Computed values

bare (001) surface of monoclinic HfO2, surface Hf atom (bonded to 5 O, and to 2 O of the adsorbate; 1.1 Å below the adsorbate-free surface's top heavy atom) beside reacted acetic acid (split into C2H3O (on Hf and O) and OH (on Hf)), adsorbate coverage of 0.95 per nm² | PBEsol ΔSCF on r2SCAN+rVV10 geometries (remark: its lab check passed, but had no case like this; the surface is metastable, as it has a lower form; its calibration, in a metal, may not carry over; other products may be lower; less sure for a transition metal in a compound) | Hf 4f7/2 XPS peak position on a binding-energy scale zeroed at the adsorbate-free surface's vacuum level and calibrated with one measured line 21.90 eV
amorphous Al2O3 with 7.2 OH per nm², Hf atom (bonded to 4 Br, and to 3 O of the surface) of intact adsorbed HfBr4, coverage 0.90 per nm² | HSE06 ΔSCF on r2SCAN+rVV10 geometries (remark: its lab check passed, but had no case like this; one small patch, and a learned potential made the glass; the surface is metastable, as it has a lower form; its calibration, in a metal, may not carry over; a bond of the surface opens; less sure for a transition metal in a compound) | Hf 4f7/2 XPS peak position on a binding-energy scale zeroed at the adsorbate-free surface's vacuum level and calibrated with one measured line 22.13 eV
SiO2(101) (α-cristobalite, single SiOH: 4.9 nm⁻²), Hf atom (in C2H8GaHfO3; bonded to 3 O, and to 2 O of the surface) of the adsorbed product of the step Hf-O-H* + GaMe3 → Hf-O-GaMe2* + CH4 (earlier: HfCl4 binds at O-H and loses Cl as HCl, then H2O replaces the grafted group's Cl with OH, releasing HCl (three times)), adsorbate coverage of 0.61 per nm² | PBEsol ΔSCF on r2SCAN+rVV10 geometries (remark: its lab check passed, but had no case like this; its calibration, in a metal, may not carry over; the product may have lower forms; less sure for a transition metal in a compound) | Hf 4f7/2 XPS peak position on a binding-energy scale zeroed at the adsorbate-free surface's vacuum level and calibrated with one measured line 22.27 eV
β-Si3N4(0001) with 6.0 NH2 and 6.0 NH per nm², Hf atom (in H6HfN3; bonded to 3 N, and to 2 N of the surface) of the adsorbed product of the step N-Hf(NH2)2(NEtMe)* + NH3 → N-Hf(NH2)3* + HNEtMe (earlier: Hf(NEtMe)4 binds at N-H and loses NEtMe as HNEtMe, then NH3 replaces the grafted group's NEtMe with NH2, releasing HNEtMe (twice)), coverage 0.67 per nm² | r2SCAN ΔSCF on r2SCAN+rVV10 geometries (remark: its lab check passed, but had no case like this; its calibration, in a metal, may not carry over; the product may have lower forms; less sure for a transition metal in a compound) | Hf 4f7/2 XPS peak position on a binding-energy scale zeroed at the adsorbate-free surface's vacuum level and calibrated with one measured line 19.49 eV
am-InGaZnO4 with a surface OH concentration of 6.9 per nm², Hf atom (in C6H18HfN3; bonded to 3 N, and to 2 O of the surface) of the adsorbed product of the step O-H* + Hf(NMe2)4 → O-Hf(NMe2)3* + HNMe2, adsorbate coverage of 0.86 per nm² | PBEsol ΔSCF on r2SCAN+rVV10 geometries (remark: its lab check passed, but had no case like this; one small patch, and a learned potential made the glass; the surface is metastable, as it has a lower form; its calibration, in a metal, may not carry over; the product may have lower forms; less sure for a transition metal in a compound) | Hf 4f7/2 XPS peak position on a binding-energy scale zeroed at the adsorbate-free surface's vacuum level and calibrated with one measured line 19.93 eV
bare Co(0001) surface, Hf atom (in Cl3Hf; bonded to 3 Cl, and to 2 Co of the surface) of the adsorbed product of the step HfCl4 → HfCl3* + Cl*, adsorbate coverage of 1.19 per nm² | RPBE ΔSCF on r2SCAN+rVV10 geometries (remark: its lab check passed, but had no case like this; its calibration, in a metal, may not carry over; the product may have lower forms; less sure for a transition metal in a compound) | binding energy of the Hf 4f7/2 photoemission line (zero at the Fermi level, calibrated using one measured line) 15.63 eV
gaseous dichlorobis(cyclopentadienyl)hafnium (HfCp2Cl2), Hf atom (bonded to 2 Cl and 10 C), molecule in isolation | PBEsol ΔSCF on r2SCAN+rVV10 geometries (remark: its lab check passed, but lacked some of these elements; its calibration, in a metal, may not carry over; less sure for a transition metal in a compound) | Hf 4f7/2 binding energy (referenced to the vacuum level, calibrated to one measured line) 21.95 eV
gaseous hafnium tetraiodide (HfI4), Hf atom (bonded to 4 I), molecule in isolation | HSE06 ΔSCF on r2SCAN+rVV10 geometries (remark: its lab check passed, but lacked some of these elements; its calibration, in a metal, may not carry over; less sure for a transition metal in a compound) | Hf 4f7/2 binding energy (referenced to the vacuum level, calibrated to one measured line) 23.34 eV